Calculated properties

Q: What does r²SCAN with HSE06 band edges give for O replacing S (O_S) in monoclinic KTaS5 (#14) (atomic position 4e: 0.2, 0.22, 0.81)?
A: The transition level above valence band (+1/0) is 0.14 eV, the transition level below conduction band (+1/0) is 2.28 eV, the transition level above valence band (0/-2) is 1.64 eV and the transition level below conduction band (0/-2) is 0.78 eV.

Q: What does r²SCAN+rVV10 with HSE06 band edges give for H in an interstitial position (H_i) in CdI2-type NiO2 (chemical potential limit: equilibrium with host decomposition phases) (remark: further charges may be stable)?
A: The formation energy with Fermi level at valence band top (charge +1) is -1.29 eV and the formation energy with Fermi level at valence band top (charge 0) is 0.80 eV.

Q: What does HSE06 give for the (111) facet of pyrite-type PtP2 (3 P termination above P, from the bulk band edges)?
A: The electron affinity is 4.2 eV.

Task: estimate the HSE06 result for Pb on Bi's site in Bi25GaO39 (P1) (site 1a at 0.25 0.07 0.58).
Answer: transition level above valence band (+2/+1) 0.57 eV, transition level below conduction band (+2/+1) 2.85 eV, transition level above valence band (+1/-1) 0.69 eV and transition level below conduction band (+1/-1) 2.74 eV